First-principles data

At the GGA-PBEsol level, NiFe(112̄0) (No. 166) (7.4 Å thick layer) shows a density of states within about 0.2 eV of the Fermi energy of 1.043 states/eV per atom, a spin polarization around the Fermi energy of -66.44 % and a largest atomic spin magnetic moment of 2.911 μ_B.